Computed values

Calculations on MgCu2Ga [Fm-3m] with PET-OMAD-S (machine-learned potential) yield a volume per atom of 13.7 Å^3/atom.